compound & theory & remark & result \\
\hline
CO2(ads) → CO(ads) + O(ads) on the Rh(111) surface & harmonic transition-state theory on r2SCAN+rVV10//rev-vdW-DF2 & the same calculation in rev-vdW-DF2 missed its lab check on barriers; the slab's lower magnetic state isn't used & log10 of the forward rate constant in s⁻¹ (200 °C) 7.0; log10 of the forward rate constant in s⁻¹ (300 °C) 7.6; log10 of the forward rate constant in s⁻¹ (400 °C) 8.1; log10 of the backward rate constant in s⁻¹ (300 °C, per site at unit coverages) -0.3; log10 of the reaction probability per collision from the gas (300 °C) -3.9 \\
CH3C(C)CH(ads) → CH3C(C)C(ads) + H(ads) on the Ru(10-15) surface & harmonic transition-state theory on RPBE//rev-vdW-DF2 & - & log10 of the forward rate constant in s⁻¹ (200 °C) 0.6; log10 of the forward rate constant in s⁻¹ (300 °C) 2.9; log10 of the forward rate constant in s⁻¹ (400 °C) 4.4; log10 of the backward rate constant in s⁻¹ (300 °C, per site at unit coverages) 4.9 \\
the reaction MoCl* + H* → Mo* + HCl* on Mo/Si-terminated tetragonal MoSi2(110) & harmonic transition-state theory on rev-vdW-DF2 & this method missed its lab check on barriers; a lower minimum lies just before the saddle & log10 of the forward rate constant in s⁻¹ (200 °C, per site at unit coverages) -9.9; log10 of the forward rate constant in s⁻¹ (300 °C, per site at unit coverages) -6.0; log10 of the forward rate constant in s⁻¹ (400 °C, per site at unit coverages) -3.2 \\
the reaction NHN* → N2* + H* on Ir(111) & harmonic transition-state theory on optB88-vdW//rev-vdW-DF2 & the same calculation in rev-vdW-DF2 missed its lab check on barriers; the saddle is mainly another motion than the bond's breaking & log10 of the forward rate constant in s⁻¹ (200 °C) 7.4; log10 of the forward rate constant in s⁻¹ (300 °C) 8.5; log10 of the forward rate constant in s⁻¹ (400 °C) 9.3; log10 of the backward rate constant in s⁻¹ (300 °C, per site at unit coverages) -2.6 \\
elementary step Mo(C6H6)(CO)2* + * → Mo(CO)2* + C6H6* on Mo(110) & harmonic transition-state theory on RPBE//rev-vdW-DF2 & a much lower path may exist; DFT didn't follow the whole path & log10 of the forward rate constant in s⁻¹ (200 °C) -16.4; log10 of the forward rate constant in s⁻¹ (300 °C) -11.3; log10 of the forward rate constant in s⁻¹ (400 °C) -7.6; log10 of the backward rate constant in s⁻¹ (300 °C, per site at unit coverages) -10.8 \\